1. SiO2 on 4H-SiC(0001) and (000-1), C atom (bonded to 3 Si at 1.79 to 1.80 Å; 2.4 Å from the defect's centre; 1.0 Å into the 4H-SiC from the interface at the Si face (0001) of 4H-SiC) at a Si vacancy with added 2 H (charge -1; spin moment 1 μB; 3.4 Å into the 4H-SiC from the interface at the Si face (0001) of 4H-SiC) in a stack: r2SCAN ΔSCF on HSE06 geometries (remark: atoms' shifts narrowly missed their lab check; one small model of the interface; the mean of any spin-split line) C 1s core-level shift relative to the mean binding energy inside defect-free 4H-SiC -1.89 eV